First-principles data

| crystal | space group | case | functional | remark | result |
|---|---|---|---|---|---|
| cobalt hafnium silicide (Co2HfSi2) | I4/mmm | -1.5% biaxial strain in the (100) plane | PET-MAD-S 1.6 (machine-learned potential) | - | strain energy 6.280 meV per atom; mean in-plane stress (negative in compression) -5.300 GPa |
| cerium nickel borocarbide (CeNi2B2C) | I4/mmm | - | PET-OMat-S (machine-learned potential) | without LO-TO splitting | ω_max(Γ) 1268 cm^-1 |
| strontium nickel carbide (SrNiC) | P4_2/mmc | - | PBEsol | - | DOS within ~0.4 eV of EF 0.475 states/eV per atom; highest Γ-point phonon frequency of the simulation cell 781.8 cm^-1 |
| hafnium gallium carbide (Hf5Ga2C3) | R-3m | at 12 GPa | PBEsol | - | cell volume per atom 14.3 Å³/atom |
| HfZr2Pt3Zn3 intermetallic | Amm2 | - | PBEsol | - | calculated band gap 0.00 eV |
| HfAu2 intermetallic | I4/mmm | - | PBEsol | without LO-TO splitting | ω_max(Γ) 148 cm^-1 |
| As3 Ga1 In4 P2 | Imm2 | - | PBEsol | - | cell volume per atom 25.9 Å³/atom |
| Ge3 Pb1 Si1 | Imm2 | - | r2SCAN | - | cell volume per atom 25.4 Å³/atom |
| Cu3 Se3 Ta1 Te1 | R3m | - | TM | - | conduction-band effective mass 1.06 m0 |
| NiAgCu2 intermetallic | P4mm | - | r2SCAN | - | ρλ figure of merit for basal-plane transport 8.533 10⁻¹⁶ Ω m²; c-axis resistivity–mean free path product 9.790 10⁻¹⁶ Ω m² |
| cesium hexafluoroaurate (CsAuF6) | R-3 | -3% biaxial strain in the (10-10) plane, other dimensions held | PBEsol | - | wavenumber of the lowest-lying optical phonon at the Brillouin zone centre (negative if imaginary) 57.02 cm^-1; one-third of the trace of the high-frequency dielectric tensor 2.590; n∞ (orientational average) 1.609 |
| lithium iron oxide (LiFeO3) | R-3 | - | MACE-MPA-0+D3(BJ) (machine-learned potential) | - | G_VRH 25.44 GPa; polycrystalline Young's modulus (Hill) 69.05 GPa; Hill-averaged Poisson ratio 0.357; isotropic aggregate VP 5.512 km/s; vt (polycrystal) 2.598 km/s; Debye temperature from elastic constants 407.3 K |
| As2 Ga4 P1 Sb1 | P-4m2 | - | PBEsol | - | hole conductivity effective mass (directional harmonic mean) 0.066 m0; G_VRH 40.92 GPa; polycrystalline Young's modulus (Hill) 102.1 GPa; elastic stiffness c11 130.3 GPa; elastic stiffness c12 24.22 GPa |
| C1 Ge3 Si4 | P3m1 | - | r2SCAN+rVV10 | - | E_f 0.29 eV/atom |
| Sr4PbTe5 | I4/mmm | - | PBEsol | - | E_f -1.46 eV/atom |
| Ca4 Cl1 I1 N2 | R-3m | -1.2% biaxial strain in the (11-20) plane | DD-RSH-CAM+SOC | - | calculated smallest valence-to-conduction band gap at the same k-point 3.920 eV |